Calculated properties

With r2SCAN meta-GGA, we obtain for Ti6GeSi2 (P-62m) a plasma frequency ωp of 2.69 eV, an RMS Fermi velocity of 2.75 ×10⁵ m/s, a product of resistivity and mean free path of 19.9 ×10⁻¹⁶ Ω m², a minimum plasma energy ħω_p of 1.64 eV, a maximum plasma energy ħω_p of 4.04 eV and a resistivity–mean free path product along the best axis of 8.96 ×10⁻¹⁶ Ω m².
With r2SCAN meta-GGA, we obtain for Mg5Cu6Al (Immm) an interband ε2 at 0.5 eV of 62, an interband ε2 at 0.75 eV of 33, an interband ε2 at 1 eV of 20, an interband ε2 at 1.25 eV of 15, an interband ε2 at 1.5 eV of 16 and an interband ε2 at 2 eV of 29.
Calculations on Y3Ti3Rh9Si2 (P-62m, no. 189) with r2SCAN meta-GGA yield a dNN(Rh–Si) of 2.39 angstrom, a dNN(Ti–Rh) of 2.57 angstrom and a dNN(Y–Rh) of 2.94 angstrom.
With r2SCAN meta-GGA, we obtain for Ti3Fe5P4 (Pm, no. 6) an enthalpy of formation of -0.81 eV/atom.
With r2SCAN+rVV10, we obtain for C4H4N2O2 (Pbca, no. 61) a size of the N NMR quadrupolar coupling CQ of 3.64 MHz and a highest ν_NQR(N) of 2.86 MHz.
Calculations on β-GeS2 (P21/c) with r2SCAN+rVV10 yield an elastic tensor component C44 of 4.8 GPa, an elastic tensor component C55 of 5.0 GPa, an elastic tensor component C66 of 19.6 GPa, an elastic tensor component C15 of -0.2 GPa, an elastic tensor component C25 of 1.3 GPa and an elastic tensor component C35 of -0.1 GPa.
With r2SCAN meta-GGA, we obtain for Mg2VAu8 (C2/m) a partial DOS of V 3d states at EF per eV and V atom of 1.23 and a partial DOS of Au 5d states at EF per eV and Au atom of 0.071.
Calculations on PtRh5S8 (F-43m, no. 216) with r2SCAN meta-GGA yield an enthalpy of formation of -0.53 eV/atom.
Calculations on Ag6AuBi (P-6m2, no. 187) with r2SCAN meta-GGA yield an electric field gradient Vzz at Bi of -10.3 ×10²¹ V/m², a η of the EFG at Bi of 0.00, a size of the Bi NMR quadrupolar coupling CQ of 105 MHz and a highest ν_NQR(Bi) of 17.5 MHz.
Calculations on Mg2Zr3Rh3 (P63/mcm, no. 193) with r2SCAN meta-GGA yield a bare Drude plasma energy of 3.54 eV, a lowest principal unscreened plasma frequency of 2.99 eV, a lowest volume plasmon energy Ep of 10.27 eV, a plasmonic FOM (−Re ε/Im ε) at 633 nm of 0.03, an absorptance averaged over the solar spectrum in the opaque limit of 38 % and a daylight transmission at 10 nm thickness of 20 %.
With r2SCAN+rVV10, we obtain for CsTaS3 (Pnma, no. 62) an average volume of cesium atoms by Bader partitioning of 36.5 Å³, an average volume of tantalum atoms by Bader partitioning of 12.8 Å³ and an average volume of sulfur atoms by Bader partitioning of 31.6 Å³.
With r2SCAN meta-GGA, we obtain for BaRhCu (P-6m2, no. 187) an average volume per atom of 23.9 Å³ per atom.
Calculations on Ti3CPN (P-3m1) with r2SCAN meta-GGA yield an optical reflectivity R at 450 nm of 48 %, an optical reflectivity R at 550 nm of 52 %, an optical reflectivity R at 633 nm of 57 % and an optical reflectivity R at 650 nm of 58 %.
Calculations on Ti6Zn5Sn (Cmmm, no. 65) with r2SCAN meta-GGA yield an average volume per atom of 16.0 Å³ per atom.
Calculations on Y4Au3Sn (Pmm2, no. 25) with r2SCAN meta-GGA yield an average volume per atom of 24.9 Å³ per atom.
With r2SCAN meta-GGA, we obtain for Ni5B2P (I4/mcm, no. 140) a real part of the relative permittivity at 633 nm of -3.2 and an imaginary dielectric function ε2(633 nm) of 16.